DFT results

formula & symmetry & functional & surface energy σ [J m-2] \\
\hline
Co$_{6}$Ge$_{2}$B (010) & Amm2 & DFT-r2SCAN & 1.40 \\
Ti$_{3}$MnCo$_{4}$ (211) & Im$\bar{3}$m & DFT-r2SCAN & 2.68 \\